First-principles data

Formula & Symmetry & Method & Remark & Highest optical phonon frequency at Γ [cm-1] \\
\hline
B2PSb & P3m1 & PET-MAD-S 1.6 (machine-learned potential) & without LO-TO splitting & 773 \\
MgZnO$_{2}$ & R$\bar{3}$m & GGA-PBE & without LO-TO splitting & 522 \\
spinel CdIn$_{2}$O$_{4}$ & - & GGA-PBE & without LO-TO splitting & 561 \\
Al$_{3}$As$_{2}$Sb & P3m1 & GGA-PBEsol & without LO-TO splitting & 367 \\